First-principles data

compound; space group; method; Debye temperature from elastic constants [K]
In3Ga2AlN6; Cm; PET-MAD-S 1.6 (machine-learned potential); 501.4